Simulation summary

When Zn2PtO4 in P4_122, no. 91 (temperature: 300) is calculated with Boltzmann equation in the hybrid HSE06, the direction-averaged lattice thermal conductivity κ_lat at room temperature from the HSE06 phonon BTE is 19.72 W/m·K, the lattice thermal conductivity along the least conductive direction at room temperature (BTE, HSE06) is 18.91 W/m·K, the κL,max/κL,min at room temperature (HSE06, BTE) is 1.13, the phonon ⟨Γ/ω⟩ at room temperature (HSE06, BTE) is 1.47 % and the off-diagonal share of the lattice thermal conductivity at room temperature in an HSE06 BTE calculation is 1.84 %.